Calculated properties

Task: estimate the HSE06 result for Al on Ge's site in alpha-quartz GeO2 (P3121) (charge +1, spin 1, about C2 symmetry, nucleus: Ge with 4 O at 1.72 to 1.75 Å, 3.76 Å from the atom with the most spin, mean of 2 alike) (remark: the isotropic part lacks core polarization).
Answer: ⁷³Ge hyperfine principal value A1 (ordered by increasing magnitude) 0.87 MHz, ⁷³Ge principal hyperfine coupling constant of intermediate magnitude 1.06 MHz and principal component of A(⁷³Ge) with the largest absolute value 1.10 MHz

Q: What does HSE06 give for the Si-N pair (Si_{Ge}–N_{Ge}) in germanium (Ge) (at the measured lattice, charge 0, spin 1/2, about Cs symmetry, nucleus: Ge with 4 Ge at 2.45 Å, 4.0 Å from the atom with the most spin, mean of 2 alike) (remark: the isotropic part lacks core polarization)?
A: The ⁷³Ge hyperfine principal value A1 (ordered by increasing magnitude) is -11.1 MHz, the ⁷³Ge principal hyperfine coupling constant of intermediate magnitude is -11.6 MHz and the principal component of A(⁷³Ge) with the largest absolute value is -17.4 MHz.